First-principles data

| Compound | Case | Functional | Remark | Result |
|---|---|---|---|---|
| RuCl2(CO) adsorbed on Ru(0001) precovered with 4.9 I per nm² | 1.02 nm² cell | optB88-vdW//rev-vdW-DF2 | the same calculation in rev-vdW-DF2 missed its lab check on clean surfaces | formation energy (against Ru(s), CH4(g), H2O(g), HCl(g) and H2(g)) -0.12 eV |
| O interstitial in 1:3:6 (In:Ga:Zn) amorphous In-Ga-Zn oxide | at a site where it rests at charge 0 as a peroxide ion, with O bonded to Zn at 2.04 Å, In at 2.27 Å, Zn at 2.34 Å, and O bonded to Zn at 1.99 Å, Zn at 2.12 Å, Fermi level at the conduction band minimum, against ½O2 | DD-PBE0 | a learned potential made the glass; not checked against measurements, and a related check on crystals missed; one site in one model | formation energy (charge 0) 0.98 eV; formation energy (charge -2) -2.07 eV |
| single H substituting for one O in amorphous In–Zn oxide of composition In:Zn = 1:3 | average for 10 sites, each surrounded by 1 In and 3 Zn, Fermi energy at the conduction band edge, chemical potentials set by ½O$_{2}$ and ½H$_{2}$ | DFT-HSE06 | a learned potential made the glass; not checked against measurements | formation energy (charge +1) 2.88 eV |
| single N-for-O substitution in an amorphous oxide with cation composition In:Ga:Zn = 10:1:1 | mean over sites, Fermi level at the conduction band minimum, against ½N$_{2}$ and ½O$_{2}$ | DFT-r2SCAN | a learned potential made the glass; not checked against measurements, and a related check on crystals missed; a single hole may be bound too weakly | formation energy (charge 0) 4.59 eV |